Q: What does r²SCAN+rVV10 give for antimony-121 Mössbauer spectra of Ca2Sb in P4/nmm?
A: The chemical isomer shift of antimony with respect to InSb is 1.55 mm/s, the nuclear quadrupole coupling constant of antimony is -0.65 mm/s, the principal component of the electric field gradient at the antimony site is 1.49 ×10²¹ V/m² and the asymmetry parameter of the electric field gradient at Sb is 0.00.